the tetragonal Pt2Ag3 (1 1 0) surface (space group P42/m) (d_slab = 8.9 Å) was studied in optB88-vdW, where its vacuum work function equals 5.0 eV.
Within HSE06+D3(BJ), BiI2Br (space group P1) is found to have a volume per atom of 38 Å³ per atom.